| crystal | system | theory | remark | result |
|---|---|---|---|---|
| slab model of the orthorhombic Pca21 HfO2 (101) surface (free-standing, 4 cation layers) | polar along c, F⁻ addition (positive face) paired with O-to-F exchange (negative face), 1 of each per cell, in-plane area 36 Å² | HSE06 on r2SCAN+rVV10 geometries | not checked against measurements; the k-mesh can miss a band edge | ionization potential (IP) on the positive-polarization side 7.60 eV; ionization potential of the negatively polarized surface 8.30 eV; EA of the positively polarized surface 2.32 eV; electron affinity χ of the negatively poled surface 3.03 eV; calculated energy gap (counting any surface states) 5.28 eV |
| a free-standing (101) film of 8 cation layers cut from polar orthorhombic (Pca21) Hf0.5Zr0.5O2 | polar axis c, Hf and Zr in alternate planes, with 3 H2O taken up on each face per 37 Å² cell | one-shot HSE06 on r2SCAN+rVV10 orbitals and geometries | not checked against measurements; it may have no barrier to the lower form; sensitive to the arrangement of H; only metastable; the k-mesh can miss a band edge | ionization potential (IP) on the positive-polarization side 4.60 eV; ionization potential of the negatively polarized surface 7.46 eV; EA of the positively polarized surface 0.82 eV; electron affinity χ of the negatively poled surface 3.67 eV; calculated energy gap (counting any surface states) 3.78 eV |
| a free-standing (010) film of 6 cation layers cut from monoclinic (P21/c) ZrO2 | at -3% biaxial strain, bare | r2SCAN+rVV10 | the same calculation in HSE06 missed its lab check; the k-mesh can miss a band edge | IP (bulk VBM, average of both sides) 8.27 eV |